Calculated properties

amorphous InGaZnO4 (cooled at 3 K/ps), Zn atom (bonded to 4 O; 3.78 Å from the defect) at an O vacancy holding one H (charge -1; as H on metal; the missing O was bonded to 2 In and 1 Ga; nearest metals Ga at 1.5 Å, In at 1.8 Å, In at 2.3 Å, Zn at 3.1 Å and Zn at 3.2 Å) by HSE06 on r2SCAN geometries (remark: such values missed their lab check; a learned potential made the glass; it may ionize in a larger cell; metals trap two of the electrons, and in HSE06 such forms are almost never as stable as charge +1) => C_Q(⁶⁷Zn) -11.9 MHz